DFT results

When C at the Σ3 (112)[1-10] coherent twin boundary in bcc W (interstitial impurity, 8.13 impurity atoms per nm²) is calculated with PBEsol + Landauer transport (remark: the same calculation in r2SCAN missed its lab check on pure metals' clean boundaries; may not be converged), the additional specific resistance due to the solute is 0.552 fΩ m², the RA is 1.52 fΩ m², the average reflection probability R is 58.3 % and the area-normalized Landauer conductance is 0.3843 ×10¹⁵ S/m².